Simulation summary

Within DFT-r2SCAN, ScPd2AgGa2 (P-3m1) is found to have a scandium electric field gradient (Vzz) of -1.86 ×10²¹ V/m², an EFG asymmetry parameter η at the Sc site of 0.00, a Sc quadrupolar coupling constant CQ (absolute value) of 9.88 MHz, a highest Sc NQR frequency of 2.12 MHz, a palladium electric field gradient (Vzz) of 5.29 ×10²¹ V/m² and an EFG asymmetry parameter η at the Pd site of 0.00.

Au₂(Se₆)(AsF₆)₂ (P1̄) was studied in DFT-HSE06, where its calculated minimum direct band gap equals 2.28 eV, its calculated Eg (with SOC) equals 2.09 eV and its calculated lowest direct bandgap including spin-orbit interaction equals 2.23 eV.

Pt₆ZnGa (P4/mmm) was studied in DFT-r2SCAN, where its colour parameter L* equals 83, its color coordinate a* equals -4, its b* coordinate in CIELAB colour space equals -1 and its C* value in CIELAB color space equals 5.

Within DFT-r2SCAN, NdGa (Cmcm) is found to have an average Nd Bader charge of 1.31 e and an average Ga Bader charge of -1.31 e.

Within r2SCAN+U+rVV10, Mn3F8 (Cc) is found to have an electron effective mass of 10.00 mₑ.

ZrCuSi (P4/nmm) was studied in DFT-r2SCAN, where its shear modulus of elasticity equals 97.6 GPa, its elastic modulus equals 242 GPa, its Poisson's ratio σ equals 0.24, its calculated density equals 6.50 g/cm3, its B equals 154 GPa and its universal anisotropy index A^U equals 0.16.

K₂PtIn₂O₆ (C2/m) was studied in DFT-r2SCAN, where its electron effective mass equals 0.45 mₑ.

NaRaBO₃ (C2/m) was studied in DFT-r2SCAN, where its splitting of the top two valence bands equals 0.03 eV.

Within DFT-r2SCAN, SrYON (Pbcm) is found to have an electron effective mass along b of 0.35 mₑ, a conduction-band effective mass along a of 0.46 mₑ and a conduction-band effective mass along c of 0.56 mₑ.

Within r2SCAN+U+rVV10, MnInF₃ (P1̄) is found to have a minimum Mn–F interatomic distance of 2.08 angstrom and a minimum In–F interatomic distance of 2.35 angstrom.

Within r2SCAN+rVV10 shifted to the HSE06 gap, Tl₂Sr₃Br₈ (C2/m) is found to have a refractive index at 589 nm normal to the ab plane of 1.82, a n (E ∥ b, λ = 589 nm) of 1.82 and an index of refraction for a-polarized light (589 nm) of 1.84.

Within DFT-r2SCAN, Sc4SeS2 (R-3m) is found to have a ρ × λ (worst axis) of 75.5 ×10⁻¹⁶ Ω m².